Simulation summary

[HSE06] rhodium niobium oxide (RhNbO4) (space group I41md, #109): computed electronic band gap = 2.52 eV
[r²SCAN] HfZrP (space group Pnma): computed electronic band gap = 0.00 eV
[r²SCAN] indium chromium selenide (InCr4Se8) (space group F-43m, #216): computed electronic band gap = 0.00 eV
[r2SCAN+U] CuCrO2 (space group R-3m): computed electronic band gap = 2.03 eV [expt.: band gap = 3.2 eV]